Q: What does r2SCAN+rVV10 give for a C atom (in C5HF6O2; bonded to O and 2 C; one of 2 alike) of reacted hexafluoroacetylacetone (enol) (split into C5HF6O2 (on Ga) and H (on O)) on amorphous InGaZnO4 surface with OH at an areal density of 6.9 nm⁻² (adsorbate coverage of 0.86 per nm²) (remark: one small patch, and a learned potential made the glass; the surface is metastable, as it has a lower form; other products may be lower)?
A: The interatomic distance between bonded C and O atoms is 1.28 Å, the minimum C–C bond length is 1.38 Å, the longest C–C bond is 1.53 Å and the height above the topmost non-hydrogen atom of the adsorbate-free surface is 1.5 Å.